We ran r2SCAN+rVV10 on the reaction Ge-Se + HCl → Ge-Cl + H-Se of one molecule with one Ge-Se bond in amorphous GeSe2 (at one 2.5 Å bond picked for a low transition state, with the attacked Ge bonded to 3 Se, and the leaving Se to 2 Ge at an angle of 93° to the bond, in the product) (remark: a learned potential made the glass) and found that its Ge–Se distance (attacked atom to leaving atom) is 3.42 angstrom, its Ge···Cl separation of the attacked centre and the guest molecule's Cl is 2.31 angstrom, its distance between the Cl of the molecule and the transferred H is 2.24 angstrom and its Se···H distance (leaving atom to transferred atom) is 1.49 angstrom.